triclinic Zn₃Hg₅Se₄Te₄ [P1]
functional: DFT-HSE06
remark: doubtful: it includes the strain energy of another functional's geometry
ΔE_mix vs. I4̄2m Hg₂SeTe and I4̄2m Zn₂SeTe: 13.95 meV atom⁻¹

monoclinic Zn₃HgSe₂Te₂ [Cm]
functional: DFT-HSE06
remark: doubtful: it includes the strain energy of another functional's geometry
ΔE_mix vs. I4̄2m Hg₂SeTe and I4̄2m Zn₂SeTe: 8.209 meV atom⁻¹